Ru3Nb2Ge2 [R3m, no. 160] by r2SCAN => energy separation between the two highest valence bands 0.00 eV
La2Pa2O7 [Fd-3m] by r2SCAN => energy separation between the two highest valence bands 0.53 eV
NbFrCl6 [C2/c, no. 15] by r2SCAN+rVV10 => energy separation between the two highest valence bands 0.00 eV
MgCaSi [P4/nmm, no. 129] by r2SCAN => energy separation between the two highest valence bands 0.00 eV
KBaPS4 [Pnma] by r2SCAN+rVV10 => energy separation between the two highest valence bands 0.00 eV
C12H14Br2N2Zn [C2/c] by r2SCAN+rVV10 => energy separation between the two highest valence bands 0.00 eV
ThRbTe2Cl [P21/m, no. 11] by r2SCAN+rVV10 => energy separation between the two highest valence bands 0.12 eV
C12H12AgK5N2O22S4 [P-1] by r2SCAN+rVV10 => energy separation between the two highest valence bands 0.00 eV
InTl2CsF6 [R-3m, no. 166] by r2SCAN => energy separation between the two highest valence bands 0.00 eV
ZrTl2SeS2 [P21/m, no. 11] by r2SCAN+rVV10 => energy separation between the two highest valence bands 0.42 eV
Rb3HoTm2S6 [C2/m] by r2SCAN+rVV10 => energy separation between the two highest valence bands 0.00 eV
SrNaBr2Cl [Cmcm, no. 63] by r2SCAN+rVV10 => energy separation between the two highest valence bands 0.18 eV
MgGaAlTe2Se2 [C2] by r2SCAN+rVV10 => energy separation between the two highest valence bands 0.22 eV
PaCa2P3 [C2/m, no. 12] by r2SCAN => energy separation between the two highest valence bands 0.00 eV
Rb6Si10O23 [P-62m, no. 189] by r2SCAN => energy separation between the two highest valence bands 0.00 eV
AcB2O4Br [P-1, no. 2] by r2SCAN => energy separation between the two highest valence bands 0.55 eV
ZnNaKTe2 [C2/c, no. 15] by r2SCAN+rVV10 => energy separation between the two highest valence bands 0.12 eV
Pb4Te2SeS [P2/m] by r2SCAN+rVV10 => energy separation between the two highest valence bands 0.03 eV
ZrUBaO6 [P-31c, no. 163] by r2SCAN => energy separation between the two highest valence bands 0.03 eV
CuCoSnS4 [Imma] by r2SCAN => energy separation between the two highest valence bands 0.00 eV
Hg2SiS4 [I-42m, no. 121] by r2SCAN+rVV10 => energy separation between the two highest valence bands 0.30 eV
CuMgP [P4/nmm, no. 129] by r2SCAN => energy separation between the two highest valence bands 0.00 eV
ThCuCsSe3 [Cmcm, no. 63] by r2SCAN+rVV10 => energy separation between the two highest valence bands 0.01 eV
YRhO3 [Cmcm] by r2SCAN => energy separation between the two highest valence bands 0.41 eV
GaSiPS [P3m1] by r2SCAN+rVV10 => energy separation between the two highest valence bands 1.33 eV
Y2LaNa3Se6 [C2/m, no. 12] by r2SCAN+rVV10 => energy separation between the two highest valence bands 0.00 eV
HoNa3Si2O7 [P63/m, no. 176] by r2SCAN => energy separation between the two highest valence bands 0.00 eV
Pt2MgK2O6 [C2/m, no. 12] by r2SCAN => energy separation between the two highest valence bands 0.05 eV
Ba3Te2S [P-3m1, no. 164] by r2SCAN+rVV10 => energy separation between the two highest valence bands 0.00 eV
LiOH·H2O [C2/m, no. 12] by r2SCAN+rVV10 => energy separation between the two highest valence bands 0.12 eV
TeCl [C2/m] by r2SCAN+rVV10 => energy separation between the two highest valence bands 0.33 eV
LaKPo2 [R-3m, no. 166] by r2SCAN+rVV10 => energy separation between the two highest valence bands 0.00 eV